Simulation summary

ordered Sn0.5Ge0.25Si0.25O2 in No. 35, +1.5% biaxial strain in the (010) plane
functional: PBE
longest distance from Ge to its first shell of neighbours: 2.029 Å
strain normal to the (010) plane: -0.522 %

SnGe9 in Imm2, +0.8% uniaxial strain along [001]
functional: PBEsol
longest distance from Ge to its first shell of neighbours: 2.632 Å
mean transverse strain: -0.221 %

ordered Ge0.1Si0.9 in No. 8, +2% uniaxial strain along [010]
functional: PBEsol
longest distance from Ge to its first shell of neighbours: 2.403 Å
mean transverse strain: -0.443 %

ZnGeO2 in No. 36, at 3 GPa
functional: rev-vdW-DF2
longest distance from Ge to its first shell of neighbours: 1.890 Å
change in volume: -3.060 %